Computed values

r2SCAN with HSE06 band edges run on ferroelectric LiNbO3 in R3c, W on Li's site (remark: an unsure finite-size correction; such peaks were too low in GaN) finished: vertical emission energy for radiative hole capture by the +4 state = 2.35 eV
PBEsol (partly with r2SCAN force constants) + T-matrix and Boltzmann transport run on AlSb (aluminum antimonide), point defect Ge_Al, +1 charge state, excluding phonon scattering by free carriers (remark: the same calculation in r2SCAN missed its lab check on dopants that give free carriers; the defect's scattering is probably a little low) finished: 300 K lattice thermal conductivity at a defect density of 1E17 cm-3 = 40.8 W m-1 K-1, phononic thermal conductivity at 300 K with 1 × 10¹⁸ defects per cubic centimeter = 40.6 W m-1 K-1, lattice thermal conductivity κ_l (300 K, 1e19 defects/cm³) = 39.5 W m-1 K-1, phononic thermal conductivity at 300 K with 1 × 10²⁰ defects per cubic centimeter = 32.0 W m-1 K-1, κ_L at 300 K with 1 × 10²¹ defects/cm³ = 16.2 W m-1 K-1
transition-state theory on HSE06-D3(BJ)//r2SCAN+rVV10 run on β-Si3N4(0001) with 6.0 Si-H/nm² and 6.0 NH/nm², reaction Si-H* + SiMe3(NMe2) → Si-NMe2* + SiHMe3 (SiMe3(NMe2) = (dimethylamino)trimethylsilane), 1.50 nm² supercell, gas pressure 10 Pa (remark: r2SCAN+rVV10 missed its lab check on sticking probabilities; with estimated vibrations) finished: log10 of the site-normalized net reaction rate in s⁻¹ at 150 °C, with competing channels neglected = -21.6, log10 of the site-normalized net reaction rate in s⁻¹ at 250 °C, with competing channels neglected = -18.1, log10 of the site-normalized net reaction rate in s⁻¹ at 350 °C, with competing channels neglected = -15.7, log10 of the site-normalized net reaction rate in s⁻¹ at 450 °C, with competing channels neglected = -14.0
dielectric-dependent range-separated hybrid r2SCAN run on free-standing 2H-MoSe2 monolayer with Br at the Se site (remark: such values missed their lab check) finished: transition level ε(0/+) measured from the VBM = 1.45 eV, transition level ε(0/+) measured down from the CBM = 0.98 eV, CTL (+1/0) w.r.t. vacuum = -4.53 eV, transition level ε(-/0) measured from the VBM = 2.20 eV, transition level ε(-/0) measured down from the CBM = 0.24 eV, CTL (0/-1) w.r.t. vacuum = -3.79 eV
harmonic transition-state theory on r2SCAN+rVV10//rev-vdW-DF2 run on reaction AlH(Me-amd)* → Al(Me-amd)* + H* on Al/Rh-terminated RhAl(110), Me-amd: N,N'-dimethylacetamidinate (remark: the same calculation in rev-vdW-DF2 missed its lab check on barriers) finished: log10 of the rate constant of the forward reaction in s⁻¹ at 200 °C = 12.8, log10 of the rate constant of the forward reaction in s⁻¹ at 300 °C = 12.9, log10 of the rate constant of the forward reaction in s⁻¹ at 400 °C = 13.0, log10 of the reverse reaction rate per site in s⁻¹ at unit coverages and 300 °C = 12.7
LC-ωPBE-D3(BJ)/SMD//B3LYP-D4 run on aqueous cleavage of the Si-O bond of Si(OH)3-OAl(OH)3⁻ (a cluster model of a silicate of Al) by OH⁻, with 3 extra explicit water molecules and 1 M etchant, via an associative route (remark: this method missed its lab check; the change with temperature is unreliable; continuum solvation is poor at so high a charge; the metal has fewer neighbors than in many solids, so may react far more easily than its film; the metal may hold too few waters; forms with a further bridge, which can be much lower, were left out) finished: base-10 logarithm of the per-bond Eyring rate in s⁻¹ at 80 °C and an etchant concentration of 1 mol L⁻¹ = -1.1
scalar-relativistic r2SCAN run on isolated neutral Ca–Te atom pair, lowest electronic state found, unrestricted calculation finished: excess of α over β electrons at an interatomic distance of 0.6 Å = 2, excess of α over β electrons at an interatomic distance of 0.7 Å = 2, excess of α over β electrons at an interatomic distance of 0.8 Å = 2, excess of α over β electrons at an interatomic distance of 0.9 Å = 2, excess of α over β electrons at an interatomic distance of 1 Å = 2, excess of α over β electrons at an interatomic distance of 1.1 Å = 2
RPBE ΔSCF on r2SCAN+rVV10 geometries run on gaseous tetrakis(dimethylamido)zirconium (Zr(NMe2)4), Zr atom (bonded to 4 N), gas phase, single molecule (remark: its lab check passed, but lacked some of these elements; less sure for a transition metal in a compound) finished: ΔBE(Zr 3d5/2) vs. gas-phase ZrCl4 (reference Zr bonded to 4 Cl) = -3.96 eV